Computed values

Formula, Space group, Functional, Result
Zr5ZnSn3, P63/mcm, r2SCAN meta-GGA, volume 21 Å³ per atom
Ni₃ZnGa₃, "Ia3̄d, No. 230", r2SCAN meta-GGA, surface energy of the lowest termination of the easiest face 1.39 J/m²; work function of the lowest termination of the easiest face 4.78 eV